Crystal & Space group & System & Functional & Remark & Result \\
\hline
BiSb$_{3}$Se$_{2}$Te$_{4}$ & P1 & - & HSE06@PBE & doubtful: the k-points may have missed a band edge, or a crossing of bands & calculated energy gap between occupied and unoccupied states 0.080 eV \\
SnSi$_{2}$ & Cm & neutral Si monovacancy (next to 1 Si and 3 Sn), 30-atom host supercell & DFT (r2SCAN) & - & calculated energy gap between occupied and unoccupied states 0.000 eV \\
TiSnS$_{2}$Se$_{2}$ & P3m1 & neutral Se monovacancy (next to 3 Ti), 24-atom host supercell & hybrid DFT (HSE06) & - & calculated energy gap between occupied and unoccupied states 0.000 eV \\
ordered Sn$_{0.5}$Ge$_{0.5}$S$_{0.5}$Te$_{0.5}$ & R3m & Al dopant on a Sn site, sublattice concentration 1/7 & PBE0 & - & calculated energy gap between occupied and unoccupied states 1.143 eV; cell spin magnetic moment 1 μ_B; maximum spin magnetic moment on a single atom 0.120 μ_B \\
ordered MgS$_{0.25}$Te$_{0.75}$ & P3m1 & Se dopant on a Te site (site 3 of 3), sublattice concentration 1/12 & DFT-PBEsol & - & calculated energy gap between occupied and unoccupied states 1.704 eV \\
FeTeSe & Pmn2$_{1}$ & neutral Fe monovacancy, 24-atom host supercell & DFT-PBE & doubtful: the moment doesn't fit the electron count, so bands are partly filled on this k-mesh & calculated energy gap between occupied and unoccupied states 0.000 eV \\
WMo3Te8 & Pmm2 & neutral Mo vacancy (site 2 of 3), 24-atom cell & hybrid DFT (HSE06) & - & calculated energy gap between occupied and unoccupied states 0.000 eV \\
SnSi6Ge7 & Cm & neutral Li interstitial, 42-atom cell & DFT-PBE & - & calculated energy gap between occupied and unoccupied states 0.000 eV \\
ordered In$_{0.4}$Ga$_{0.4}$Al$_{0.2}$Sb & C2 & - & DFT (LDA) & - & calculated energy gap between occupied and unoccupied states 0.000 eV \\
ordered Si$_{0.5}$Ge$_{0.5}$ & P1 & neutral Ge monovacancy (site 6 of 6), 24-atom host supercell & GFN1-xTB (tight binding) & - & calculated energy gap between occupied and unoccupied states 0.000 eV \\
Ga$_{3}$Al$_{3}$As$_{5}$Sb & P3m1 & neutral As monovacancy (site 2 of 5), 48-atom host supercell & DFT (r2SCAN) & doubtful: the moment doesn't fit the electron count, so bands are partly filled on this k-mesh & calculated energy gap between occupied and unoccupied states 0.000 eV \\
In$_{4}$Ga$_{2}$PAs$_{5}$ & P3m1 & Sn dopant on an As site (site 2 of 5), sublattice concentration 1/15 & DFT-PBE & - & calculated energy gap between occupied and unoccupied states 0.000 eV \\
ordered GaP$_{0.6}$As$_{0.4}$ & Cm & neutral As monovacancy (site 2 of 2), 30-atom host supercell & hybrid DFT (HSE06) & doubtful: the step to a band edge, which was taken from another method's bands, may not hold here & calculated energy gap between occupied and unoccupied states 0.000 eV \\
ordered Ge$_{0.75}$Si$_{0.25}$ & Imm2 & neutral Ge monovacancy (next to 2 Ge and 2 Si), 32-atom host supercell & DFT-PBE & - & calculated energy gap between occupied and unoccupied states 0.000 eV \\
GeSi$_{13}$ & R3m & Ga dopant on a Si site (site 5 of 13), with 7.69% gallium & GFN1-xTB (tight binding) & - & calculated energy gap between occupied and unoccupied states 0.000 eV \\
Mg$_{6}$S$_{2}$Se$_{3}$Te & P3m1 & Br dopant on a Se site (site 1 of 3), sublattice concentration 1/12 & r2SCAN0 & - & calculated energy gap between occupied and unoccupied states 0.000 eV \\
Sn$_{2}$Si$_{5}$Ge$_{7}$ & Cm & Ga dopant on a Si site (site 3 of 5), sublattice concentration 1/15 & AM05 & - & calculated energy gap between occupied and unoccupied states 0.000 eV \\
Pb4TeSe3 & Pm-3m & neutral Cu interstitial, 32-atom cell & DFT (LDA) & - & calculated energy gap between occupied and unoccupied states 0.000 eV \\
germanium nitride & P31c & neutral N monovacancy (site 2 of 4), 28-atom host supercell & DFT-PBEsol & - & calculated energy gap between occupied and unoccupied states 0.000 eV \\
Na2MgPb & P63/mmc & neutral Pb interstitial, 32-atom cell & DFT (LDA) & - & calculated energy gap between occupied and unoccupied states 0.000 eV \\
Al$_{3}$NO$_{3}$ & R$\bar{3}$m & C dopant on a N site, sublattice concentration 1/4 & revTPSS & - & calculated energy gap between occupied and unoccupied states 0.000 eV \\
ordered In$_{0.5}$Ga$_{0.5}$P$_{0.5}$As$_{0.5}$ & P3m1 & neutral In monovacancy (next to 4 As), 36-atom host supercell & PBE+D4 & - & calculated energy gap between occupied and unoccupied states 0.000 eV \\
Y$_{4}$Sc$_{2}$In$_{2}$SN$_{7}$ & Imm2 & distant dopant pair & r2SCAN+rVV10 & - & calculated energy gap between occupied and unoccupied states 0.000 eV \\
ordered Rb$_{0.5}$K$_{0.5}$NbO$_{3}$ & Amm2 & N dopant on an O site (site 4 of 4), with 16.7% nitrogen & DFT (r2SCAN) & - & calculated energy gap between occupied and unoccupied states 0.329 eV \\